First-principles data

titanium oxide (TiO2) (space group P4_2/nmc, #137), at 10 GPa
functional: PET-MAD-S 1.6 (machine-learned potential)
H − H(P21/c): 79.25 meV per atom